Computed values

Calculations on the dissociation of BrNO into NBr and O in the gas phase with CCSD(T)//ωB97X-D3(BJ) (remark: not checked against measurements) yield a bond dissociation energy at 0 K of 5.43 eV.
Calculations on the gas-phase dissociation HfCl(OMe)3 → HfCl(OMe)2 + OCH3 with r2SCAN-D4//ωB97X-D3(BJ) (remark: not checked against measurements) yield a bond dissociation energy at 0 K of 4.94 eV.
Calculations on the gas-phase dissociation MeNH2 → CH3 + NH2 (parent molecule: methylamine) with PBE0-D3(BJ)//ωB97X-D3(BJ) (remark: not checked against measurements) yield a bond dissociation energy at 0 K of 3.50 eV.
Calculations on the gas-phase dissociation GeH2Et2 → GeHEt2 + H with ωB97M-V//ωB97X-D3(BJ) (remark: not checked against measurements) yield a bond dissociation energy at 0 K of 3.58 eV.
With CCSD(T)//ωB97X-D3(BJ), we obtain for the gas-phase dissociation Sc(vinyl)Cl2 → ScCl2 + C2H3 (remark: not checked against measurements) a bond dissociation energy at 0 K of 3.89 eV.
Calculations on the gas-phase dissociation GeH(OMe)3 → GeH(OMe)2 + OCH3 with r2SCAN-D4//ωB97X-D3(BJ) (remark: not checked against measurements) yield a bond dissociation energy at 0 K of 3.57 eV.
Calculations on gas-phase SiH homolysis to Si and H with CCSD(T)//ωB97X-D3(BJ) (remark: not checked against measurements) yield a bond dissociation energy at 0 K of 3.05 eV.
Calculations on the gas-phase dissociation Ru(CO)4 → Ru(CO)3 + CO with CCSD(T)//ωB97X-D3(BJ) (remark: not checked against measurements) yield a bond dissociation energy at 0 K of 1.67 eV.